- amorphous SiO2 with a surface OH density of 4.1 nm⁻², C atom (bonded to 3 H and Al; C-Al 1.96 Å; one of 2 alike) of intact adsorbed AlMe3, coverage 0.69 per nm²: r²SCAN ΔSCF on r²SCAN+rVV10 geometries (remark: not checked against measurements; one small patch, and a learned potential made the glass; the surface is metastable, as it has a lower form; at best metastable, as a reacted form is lower) ΔEB(C 1s) relative to gaseous Me3Al (reference C bound to 3 H and Al) -1.37 eV, initial-state C 1s CLS (ref.: C bonded to 3 H and Al in gas-phase TMA, AlMe3) -0.87 eV, final-state (screening) part of the C 1s shift (relative to C bonded to 3 H and Al in gaseous AlMe3) -0.50 eV